formula & space group & case & method & result \\
\hline
tetragonal Ga$_3$La$_2$Sr & P4/mmm & - & PBEsol & formation energy -0.48 eV per atom \\
Sc3BiSeTe5 & Cm & -1% biaxial strain in the (100) plane & rVV10 & energy relative to the unstrained cell 1.563 meV/atom; mean in-plane stress, positive in tension -0.816 GPa \\
monoclinic AuSrO$_2$ & C2/m & - & r2SCAN & lattice constant a 7.089 Å; lattice constant b 9.853 Å; lattice constant c 3.624 Å; density 8.308 g/cm³; mean distance to the nearest neighbour 2.161 Å; β of the conventional cell 90.07 ° \\
trigonal Rh$_9$Ta$_2$Zr & P-3m1 & [11-20] axis strained uniaxially by -1% & r2SCAN & density of states within about 0.4 eV of the Fermi level 0.626 states/eV per atom; energy relative to the unstrained cell 1.917 meV/atom; uniaxial stress, positive in tension -4.220 GPa \\